First-principles data

ThCr2Si2-type CeNi$_2$As$_2$ / DFT-r2SCAN / mass density: 8.09 g/cc / energy relative to competing phases: 38 meV atom⁻¹ / cohesion energy: 4.67 eV per atom / DOS at E$_F$: 0.39 per eV per atom
ScRe$_2$O$_6$ (P2$_1$/c) / r²SCAN, for its lowest face / surface energy γ: 1.49 J/m2 / work function Φ: 5.47 eV
Cu2PSe3 (P21/c) / r²SCAN+rVV10 / magnetization M: 0.00 μ_B/atom
AgPtSbS$_2$ (Cmc2$_1$) / DFT-r2SCAN / mean atomic volume: 21.1 Å³ per atom
Sc$_3$SbO$_6$ (R-3) / DFT-HSE06 / computed direct band gap: 2.93 eV / computed E$_{gap}$ with SO coupling: 2.83 eV
Zr$_6$Pd$_7$Al$_{16}$ (Fm-3m) / r²SCAN+rVV10 / mean atomic volume: 16.2 Å³ per atom
Cu$_2$GeSeS$_2$ (Cc), (001)-oriented surface / r²SCAN+rVV10 (remark: may be polar) / surface energy γ: 0.56 J/m2
LaNi$_2$Cu$_3$ (P6/mmm), (10-10)-oriented surface / BEEF-vdW, on RPBE's structures / OH adsorption energy (BEEF-vdW): -1.80 eV / ΔE$_{ads}$ of Cl* (DFT, BEEF-vdW): -2.49 eV / ΔΔE_ads(Cl − OH) from DFT with BEEF-vdW: -0.69 eV
rock-salt indium(II) telluride, (111)-oriented surface / RPBE / surface energy γ: 0.10 J/m2
AgAsS (Pnma), interstitial H ($\mathrm{H_{i}}$) / r²SCAN, against HSE06's band edges / defect donor level below the conduction band edge: 0.08 eV / trap depth of the deepest defect level, relative to the nearest band edge: 0.08 eV / acceptor ionisation energy (E$_A$ − E$_V$): 0.53 eV / ΔE$_{form}$(H_i, q = +1) at the VBM: 1.15 eV
DyRhSb (Pnma) / DFT-r2SCAN / mass density: 10.18 g/cc / energy relative to competing phases: -54 meV atom⁻¹ / DOS at E$_F$: 0.46 per eV per atom
Pb$_5$Bi$_4$ (C2/m), (20-1)-oriented surface / r²SCAN+rVV10 / work function: 3.91 eV
CrP3O9 (P-6c2), neutral Cr vacancy / r²SCAN+U / change in net magnetic moment per vacancy: 0.08 μB
SrCdSiSe$_4$ (Ama2) / DFT-HSE06 / formation energy per atom: -1.12 eV per atom
Ba$_2$PbSb$_2$O$_8$ (R-3m), (10-11)-oriented surface / DFT-r2SCAN (remark: perhaps lowered by a distortion) / surface energy γ: 0.74 J/m2
Ag$_2$BeSiS$_4$ (I-4) / DFT-r2SCAN / ε$_∞$ (r2SCAN): 5.86